Simulation summary

Calculations on Al2 In1 N4 Y1 (Cmmm, #65) with DFT (PBE) yield a mean nearest-neighbour (NN) distance of indium for a coordination number of 6 of 2.241 Å.